First-principles data

Compound, Symmetry, Case, Functional, E_vac − E_VBM [eV]
monazite-type lanthanum orthoarsenate(011) surface, P2_1/c, "O termination above O and LaAs, from the bulk band edges", r2SCAN, 7.62